DFT results

Crystal	System	Theory	Remark	BE(W 4f7/2) relative to the Fermi edge with single-line experimental calibration [eV]	W 4f7/2 core-level shift with respect to the substrate line [eV]
bare W(110)	surface W atom (bonded to 10 W, and to O and Cl of the adsorbate; 0.1 Å above the adsorbate-free surface's top heavy atom) beside reacted MoOCl4 (split into Cl2Mo (on W), O (on W) and 2 × Cl (on W)), coverage 0.88 per nm²	RPBE ΔSCF on r²SCAN+rVV10 geometries	its lab check passed, but had no case like this; other products may be lower	31.39	0.00